Computed values

Compound & Space group & System & Theory & Result \\
\hline
rhombohedral SrCaNI & R$\bar{3}$m & (11$\bar{2}$0) facet, 9.6 Å thick film & HSE06 & valence band maximum below the vacuum level 3.8 eV \\
cubic Mo$_{15}$Co & Pm$\bar{3}$m & neutral molybdenum vacancy (V$_{Mo}$) (site 2 of 4), Mo-rich environment, 32 atoms per supercell & PET-OMat-S (machine-learned potential) & formation energy 2.9 eV \\
Tl2RuCl2Br4 & C2/m & (0 0 1)-oriented surface, film 11.7 angstroms in thickness & PET-OMat-S (machine-learned potential) & surface energy γ 0.0 J/m² \\
hexagonal Nb$_2$BAs & P6$_3$/mmc & (11$\bar{2}$0) facet, 8.4 Å thick film & SevenNet-0 (machine-learned potential) & surface energy γ 2.1 J/m² \\